Hf8Co3Cu (space group No. 21); r2SCAN; EFG tensor eigenvalue Vzz for Cu -0.69 ×10²¹ V/m²; EFG asymmetry parameter η at the Cu site 0.76; Cu quadrupolar coupling magnitude 3.69 MHz; highest Cu NQR frequency 2.01 MHz
Li2Mg2NiPtIn2 (space group P-4m2); r2SCAN; EFG tensor eigenvalue Vzz for Mg 0.37 ×10²¹ V/m²; EFG asymmetry parameter η at the Mg site 0.95; Mg quadrupolar coupling magnitude 1.79 MHz; highest Mg NQR frequency 0.478 MHz; EFG tensor eigenvalue Vzz for In 1.24 ×10²¹ V/m²; EFG asymmetry parameter η at the In site 0.95